{"formula": "KPu4Br8", "sg": "R-3m", "xc": "r2SCAN+rVV10", "hole mass (in the ab plane) [m_e]": 45}